rhombohedral CdSnBr6 (R-3, #148) by BEEF-vdW → hole mass (harmonic mean over directions) 0.846 m_e, shear modulus (Hill average) 9.48 GPa, Young's modulus (Hill average) 24.36 GPa, elastic constant C11 28.58 GPa, elastic constant C12 10.68 GPa
trigonal K3H2F (P-3m1, #164) by TASK (remark: doubtful) → hole mass (harmonic mean over directions) 3.711 m_e
rhombohedral CaSc2TiO6 (R-3, #148) by DFT-r2SCAN (remark: doubtful) → hole mass (harmonic mean over directions) 1.187 m_e
tetragonal Li7O2I3 (I4/mmm, #139) by DFT (LDA) → hole mass (harmonic mean over directions) 1.442 m_e
orthorhombic Cs2CaS2 (Ibam, #72) by DFT-PBEsol → hole mass (harmonic mean over directions) 1.113 m_e, shear modulus (Hill average) 5.85 GPa, Young's modulus (Hill average) 16.01 GPa, Poisson's ratio (Hill average) 0.368, longitudinal speed of sound in a polycrystal 2.883 km/s
In2Ga5AlP8 (P3m1) by MS0 → hole mass (harmonic mean over directions) 0.362 m_e
rhombohedral Li3LuBr6 (R3, #146) by DFT (LDA) → hole mass (harmonic mean over directions) 0.913 m_e
orthorhombic LaAlTa2O8 (Cmmm, #65) by DFT-r2SCAN → hole mass (harmonic mean over directions) 2.823 m_e
tetragonal BaNaN (I4mm, #107) by DFT-PBEsol (remark: doubtful: the gap is so narrow that the bands may be inverted) → hole mass (harmonic mean over directions) 0.505 m_e
rhombohedral ordered Mg0.5Hg0.5S (R-3m, #166) by GLLB-SC → hole mass (harmonic mean over directions) 0.946 m_e
orthorhombic Hf4N4At3Br (Fmm2, #42) by vdW-DF2 → hole mass (harmonic mean over directions) 0.605 m_e, energy of mixing from HfNAt and HfNBr in the Pmmn structure -1.188 meV/atom
trigonal HgZn2Te3 (P3m1, #156) by DFT-r2SCAN → hole mass (harmonic mean over directions) 0.156 m_e
trigonal ordered LiBa0.5Sr0.5Sb (P-3m1, #164) by DFT-r2SCAN → hole mass (harmonic mean over directions) 0.236 m_e
tetragonal KAuS2 (P4/mbm, #127) by TASK → hole mass (harmonic mean over directions) 2.121 m_e
hexagonal LuCuO2 (P63/mmc, #194) by DFT-PBEsol → hole mass (harmonic mean over directions) 1.387 m_e, shear modulus (Hill average) 37.66 GPa, Young's modulus (Hill average) 103.3 GPa, elastic constant C11 197.0 GPa, elastic constant C12 68.39 GPa
trigonal RbMgScCl6 (P312, #149) by r2SCAN+rVV10 (remark: doubtful) → hole mass (harmonic mean over directions) 3.032 m_e
tetragonal AgZn2AlSe4 (I-42m, #121) by DFT-r2SCAN → hole mass (harmonic mean over directions) 0.400 m_e
YSeF (P63mc) by DFT (LDA) → hole mass (harmonic mean over directions) 1.589 m_e
orthorhombic CsKAgSb (Ama2, #40) by DFT-r2SCAN (remark: doubtful) → hole mass (harmonic mean over directions) 1.885 m_e
orthorhombic Ga3AlBP5 (Imm2, #44) by DFT-r2SCAN → hole mass (harmonic mean over directions) 0.270 m_e, shear modulus (Hill average) 63.26 GPa, Young's modulus (Hill average) 156.3 GPa, Poisson's ratio (Hill average) 0.236, Vickers hardness (empirical estimate) 9.552 GPa
tetragonal KCs4CuO2Se (P4/mmm, #123) by DFT-r2SCAN (remark: doubtful) → hole mass (harmonic mean over directions) 2.224 m_e
trigonal MgPb7SSe7 (P3m1, #156) by DFT-r2SCAN → hole mass (harmonic mean over directions) 0.275 m_e
Sr2Nb2O7 (C2/m) by DFT (LDA) (remark: doubtful) → hole mass (harmonic mean over directions) 1.690 m_e
rhombohedral SrCaNH (R3m, #160) by TPSS (remark: doubtful) → hole mass (harmonic mean over directions) 3.264 m_e
trigonal ordered Cd0.125Zn0.875S0.625Se0.375 (P3m1, #156) by DFT-r2SCAN → hole mass (harmonic mean over directions) 0.510 m_e
NaLiZnSe2 (P3m1) by DFT (LDA) → hole mass (harmonic mean over directions) 0.454 m_e, shear modulus (Hill average) 21.68 GPa, Young's modulus (Hill average) 55.03 GPa, elastic constant C11 81.34 GPa, elastic constant C12 32.19 GPa
rhombohedral Rb3BiF6 (R3, #146) by DFT-PBEsol (remark: doubtful) → hole mass (harmonic mean over directions) 3.587 m_e
NaAlTe2 (P-4m2) by PBEsol+D3(BJ) (remark: doubtful) → hole mass (harmonic mean over directions) 0.764 m_e
tetragonal NaAlSiO4 (I-4, #82) by SCAN+rVV10 (remark: doubtful) → hole mass (harmonic mean over directions) 5.426 m_e
monoclinic NaSbO2 (C2/c, #15) by DFT-PBEsol → hole mass (harmonic mean over directions) 0.854 m_e, shear modulus (Hill average) 23.36 GPa, Young's modulus (Hill average) 58.79 GPa, Poisson's ratio (Hill average) 0.259, longitudinal speed of sound in a polycrystal 3.843 km/s
monoclinic CdBiSbF8 (Cm, #8) by rVV10 (remark: doubtful) → hole mass (harmonic mean over directions) 2.450 m_e
rhombohedral CaZn2TeO6 (R3, #146) by GAM (remark: doubtful) → hole mass (harmonic mean over directions) 3.742 m_e